Simulation summary

When an O monovacancy close to the am-SiO₂/beta-Ga₂O₃(-201) heterointerface (site 0.9 Å inside β-Ga₂O₃, measured from interface 2, coordinated by 3 Ga) is calculated with HSE06 (remark: one site in one model; a metastable level; this method missed its lab check; includes rebonding), the vertical level above valence band of β-Ga2O3 (charge +1 to 0) is 3.59 eV, the reorganisation energy released in charge state 0 after vertical charge transition from +1 is 1.68 eV, the vertical level above valence band of β-Ga2O3 (charge 0 to +1) is 0.64 eV, the reorganisation energy released in charge state +1 after vertical charge transition from 0 is 1.27 eV and the configuration coordinate displacement ΔQ for the +1/0 transition is 5.3 amu^½ Å.